Calculated properties

With rev-vdW-DF2//r2SCAN+rVV10, we obtain for the reaction O-H* + BCl3 + MeNH2 → O-BCl2* + MeNH2·HCl (first ligand exchange) on α-cristobalite SiO2(101) surface with 4.9 single silanol groups/nm² (1.63 nm² cell) (remark: r2SCAN+rVV10 missed its lab check on barriers; a barrierless path may exist; a higher saddle may lie on the way; the saddle covers only a later part of the step) an activation barrier (from the start of the path) of 0.20 eV, a transition-state energy (relative to the separated reactants) of -2.33 eV and an overall barrier (largest rise from any state to a later one, desorption included) of 1.39 eV.
With r2SCAN+rVV10, we obtain for the etch step Cl2(g) → Cl (on a further Ge) + Cl (on the site's own Ge and its neighbour Ge), with the surface's Ge-Ge and Ge-Ge parted (the first reaction of Cl2 near the Ge-Ge back bond of (*Ge)(*GeH)2GeCl) on mono-H-terminated Ge(110), one H per top-layer Ge (1.36 nm² cell) (remark: this method missed its lab check on barriers; another bond may react more easily) an activation barrier (from the adsorbed state) of 0.60 eV, a transition-state energy (relative to the separated reactants) of 0.32 eV, a reverse barrier of 1.08 eV and an overall barrier (largest rise from any state to a later one) of 0.60 eV.